| Crystal | Space group | System | Theory | E_vac − E_F [eV] | observed |
|---|---|---|---|---|---|
| Nb₁₂Mn₃Sn(110) surface | Fm-3 | - | r2SCAN meta-GGA | 3.6 | - |
| Ti₆CN₃(10-1) surface | P2₁/m | - | r2SCAN meta-GGA | 3.4 | - |
| LiNbRu₂(211) surface | Fm-3m | - | r2SCAN meta-GGA | 3.9 | - |
| full-Heusler Fe2TaAl | Fm-3m | (110) surface, no spin | r2SCAN meta-GGA | 4.6 | - |
| ordered MnRh₂Sn₀.₅Ge₀.₅(112) surface | P4/mmm | - | r2SCAN meta-GGA | 4.7 | - |
| Mn₃Pd(10-11) surface | R-3m | - | r2SCAN meta-GGA | 4.1 | - |
| CrRu₃Si₂(0001) surface | P-3m1 | - | r2SCAN meta-GGA | 4.4 | - |
| RuOs₂O₆(301) surface | Pnnm | - | r2SCAN meta-GGA | 5.1 | - |
| HfFe4P2 | P42/mnm | (201) surface | r2SCAN meta-GGA | 4.3 | - |
| Co₃B(130) surface | Cmcm | - | r2SCAN meta-GGA | 5.0 | - |
| ZnGeSb2 | P21/c | (001) surface | r2SCAN+rVV10 | 4.7 | - |
| TiMnRu₂Si₂(0001) surface | P-3m1 | without spin polarization | DFT (PBEsol) | 4.7 | - |
| Ti₄CrMnInAl(11-20) surface | R3m | - | r2SCAN meta-GGA | 4.3 | - |
| AlB2-type ZrB₂(11-22) surface | P6/mmm | - | r2SCAN meta-GGA | 3.7 | ZrB2 (P6/mmm): work function = 3.74 eV (298 K) |
| Cd₂SnAs₂(01-11) surface | P-3m1 | - | r2SCAN+rVV10 | 4.0 | - |
| IrCuZn₃(511) surface | Cmmm | - | r2SCAN meta-GGA | 4.8 | - |